DFT results

CH3N(CH2)CH3* → CH3N(CH)CH3* + H* on Al/Cu-terminated θ-CuAl2(101) was studied in harmonic transition-state theory on rev-vdW-DF2 (remark: this method missed its lab check on barriers), where its log10 of the forward rate coefficient in s⁻¹ at 200 °C equals 4.1, its log10 of the forward rate coefficient in s⁻¹ at 300 °C equals 6.0, its log10 of the forward rate coefficient in s⁻¹ at 400 °C equals 7.3 and its log10 of the reverse reaction rate per site in s⁻¹ at unit coverages and 300 °C equals 9.5.